{"compound": "Y2O2(CN2)", "space_group": "P-3m1", "system": "neutral Y vacancy, Y-rich", "method": "DFT (r2SCAN)", "unrelaxed formation energy [eV]": 15.58}
{"compound": "Ca2CoRu3B4", "space_group": "P-4m2", "system": "neutral Co vacancy, Co-rich", "method": "DFT (r2SCAN)", "unrelaxed formation energy [eV]": 2.87, "change of net moment [μB]": 0.0}
{"compound": "Sc2O2S", "space_group": "P63/mmc", "system": "neutral O vacancy, O-rich", "method": "DFT (r2SCAN)", "unrelaxed formation energy [eV]": 6.42, "change of net moment [μB]": 0.0}
{"compound": "PrFeGe3", "space_group": "I4mm", "system": "neutral iron vacancy, Fe-rich", "method": "DFT (r2SCAN)", "unrelaxed formation energy [eV]": 1.12, "change of net moment without 4f moments [μB]": -1.4}
{"compound": "VNiP", "space_group": "Pnma", "system": "neutral vanadium vacancy, V-rich", "method": "DFT (r2SCAN)", "unrelaxed formation energy [eV]": 1.49, "change of net moment [μB]": 2.2}
{"compound": "Ni8GeSi7", "space_group": "P-1", "system": "neutral silicon vacancy, Si-rich chemical potentials, position 2i, (x, y, z) = (0.45, 0.86, 0.63)", "method": "DFT (r2SCAN)", "unrelaxed formation energy [eV]": 1.99, "change of net moment [μB]": 0.0}
{"compound": "Ru7B3", "space_group": "P63mc", "system": "neutral boron vacancy, B-rich", "method": "DFT (r2SCAN)", "unrelaxed formation energy [eV]": 1.44, "change of net moment [μB]": 0.0}
{"compound": "SrAlGe", "space_group": "P-6m2", "system": "neutral germanium vacancy, Ge-rich", "method": "DFT (r2SCAN)", "remark": "ends as Al on Ge's site beside a vacancy of Al", "unrelaxed formation energy [eV]": 2.51}
{"compound": "CdGaAsS", "space_group": "R3m", "system": "neutral cadmium vacancy, Cd-rich", "method": "DFT (r2SCAN)", "unrelaxed formation energy [eV]": 3.54, "change of net moment [μB]": 0.0}
{"compound": "ZrSi2", "space_group": "Cmcm", "system": "neutral silicon vacancy, Wyckoff 4c, x = 0, y = 0.45, z = 0.25, silicon-rich", "method": "DFT (r2SCAN)", "unrelaxed formation energy [eV]": 1.39, "change of net moment [μB]": 0.0}
{"compound": "CaInIrO6", "space_group": "P-31c", "system": "neutral indium vacancy, In-rich", "method": "DFT (r2SCAN)", "unrelaxed formation energy [eV]": 7.79, "change of net moment [μB]": -2.9}
{"compound": "YBiO3", "space_group": "Pnma", "system": "neutral yttrium vacancy, Y-rich", "method": "DFT (r2SCAN)", "unrelaxed formation energy [eV]": 15.02, "change of net moment [μB]": 1}
{"compound": "CaIrSn2", "space_group": "Cmcm", "system": "neutral tin vacancy, Sn-rich", "method": "DFT (r2SCAN)", "unrelaxed formation energy [eV]": 2.24, "change of net moment [μB]": 0.0}
{"compound": "alpha-GeSe", "space_group": "Pnma", "system": "neutral Ge vacancy, Ge-rich", "method": "r2SCAN+rVV10", "unrelaxed formation energy [eV]": 1.66, "change of net moment [μB]": 0.0}
{"compound": "LaCu3Ru4O12", "space_group": "Im-3", "system": "neutral lanthanum vacancy, La-rich", "method": "DFT (r2SCAN)", "unrelaxed formation energy [eV]": 8.76, "change of net moment [μB]": 3}
{"compound": "GeTe", "space_group": "Pnma", "system": "neutral germanium vacancy, Ge-rich", "method": "r2SCAN+rVV10", "unrelaxed formation energy [eV]": 0.72, "change of net moment [μB]": 0.0}